DFT results

According to HLE17, Cs2H5N in Cm has a calculated band gap of 4.4 eV. At the PBEsol level, a thin film exposing the (001) face of CoTi (ca. 8 Å thick) shows a unit-cell parameter a of 2.935 Å, a unit-cell edge length b of 17.58 Å, an average nearest-neighbour interatomic distance of 2.400 Å and a height difference Δz between the highest and lowest atoms of 6.165 Å. At the HSE06 level, CsHK2O8Se2 in Cm (remark: doubtful: the cell and its end members may not have kept one structure) shows a ΔE_mix vs. C2/m Cs3HSe2O8 and C2/m K3HSe2O8 of 6.239 meV per atom. At the r²SCAN level, a Br-for-Te substitution (BrTe) in CuGaTe4Zn2 in I-42m (site fraction 1/16) shows a unit-cell parameter a of 6.082 Å, a cell length c of 12.17 Å, an average distance from the impurity site to the 4 nearest atoms of 2.743 Å and a relative variation of the volume per atom of 0.716 %. According to HSE06, a neutral Ti vacancy (VTi) in Ba3MoO9Ti2 in P-3m1 (30-atom supercell, elemental reference states) (remark: doubtful: it includes the strain energy of another functional's geometry) has an E_form of 4.9 eV. According to TM, Cu8Pt in I4/mmm has a density of electronic states g(E) within roughly 0.4 eV on either side of the Fermi level of 0.310 states/eV per atom. According to PBEsol, a (100)-oriented surface of BFeY in P4/nmm (t_film = 5.3 Å) has a WF of 3.8 eV. According to HSE12s, a (100)-oriented surface of AuFeZn in P4/nmm (t_film = 11.8 Å) has a WF of 4.0 eV. According to PBEsol, neutral antisite Al on the vanadium sublattice (Al_V) in Al3V2 in C2/m (V-rich limit, 30-atom supercell) has an E_form of 1.0 eV. According to AM05, La6O12Sn in R-3 has a density of electronic states g(E) within roughly 0.4 eV on either side of the Fermi level of 1.022 states/eV per atom. At the HSE03 level, a (100)-oriented surface of AgCu2Pt in I4/mmm (t_film = 4.0 Å) shows a WF of 4.6 eV. At the PET-OMat-S (machine-learned potential) level, a neutral S vacancy (VS) in GeLa8S3Te4 in R-3m (32-atom supercell, elemental reference states) shows an E_form of 4.9 eV.